Sc4CPS2 in P2/m; r2SCAN meta-GGA; shear elastic modulus: 83.4 GPa; tensile modulus: 201 GPa; Poisson ratio: 0.21; crystallographic density D_x: 3.54 g/cm³; K: 115 GPa; elastic anisotropy index Aᵁ: 0.12
MgCuZn₁₁ in C2/m, no. 12; r2SCAN meta-GGA; color coordinate L*: 90; CIELAB a*: 0.00; b* (CIELAB color): -1; chroma (C*_ab): 1